DFT results

1. SrCaSn2O6 (space group Imm2): r2SCAN (remark: doubtful) hole conductivity effective mass (directional harmonic mean) 1.870 mₑ